Computed values

According to r2SCAN meta-GGA, the (100) face of tetragonal LaMnFeSi2 [I-4m2] (d_slab = 4.0 Å) has a surface energy of 1.50 J/m².
At the HSE06 hybrid DFT level, Ga_Pb in tetragonal Pb2CdS2Se [I4/mmm] (1 in every 10 substituted) shows a substitution energy of 0.73 eV.
At the SevenNet-l3i5 (machine-learned potential) level, Ta2NbMo5 [I4/mmm] shows a volume of 16.7 Å³ per atom.
According to r2SCAN meta-GGA, cubic NbCo7 [Fm-3m] has a density of states within about 0.4 eV of the Fermi level of 0.802 states/eV per atom, a spin polarisation near the Fermi level of -61.93 % and a largest spin moment on one atom of 2.080 μB.
At the r2SCAN meta-GGA level, the (0001) surface of IrZnIn2 [P63/mmc] (8.6 Å film) shows a work function of 3.82 eV.
According to PBEsol+DMFT, the (100) face of tetragonal BaFeRhP2 [I-4m2] (d_slab = 7.7 Å) (remark: doubtful: the result may have an error that comes from the set-up or the analysis) has a mass enhancement of the quasiparticles of 4.324.
According to HISS, the (110) face of orthorhombic NaLi2AsO4 [Pmn21] (d_slab = 8.4 Å) has a calculated band gap of 6.58 eV.
According to HISS, the (100) face of orthorhombic Zr4TiZn [Cmmm] (d_slab = 10.8 Å) has a density of states within about 0.2 eV of the Fermi level of 0.930 states/eV per atom.
At the GGA-PBEsol level, a (100) surface slab of YMnFeGe2 (~8 Å thick, outermost Mn replaced by Cr) shows a mean distance to the nearest neighbour of 2.468 Å, a height between the outermost atoms of 6.192 Å and a distance from a replaced site to the nearest atom of the rest of the film of 2.401 Å.
At the HSE06 hybrid DFT level, orthorhombic SiO2 [Cmc21] shows a lattice constant a of 8.642 Å, a lattice constant b of 10.29 Å and a lattice constant c of 8.847 Å.
According to Stillinger-Weber (force field), trigonal ordered Hg0.25Zn0.75Se [P3m1] (remark: without LO-TO splitting) has a top optical phonon of 329 cm⁻¹.
According to HSE06+D3, rhombohedral MgS2C2O6F6 [R-3] has a calculated band gap of 9.06 eV.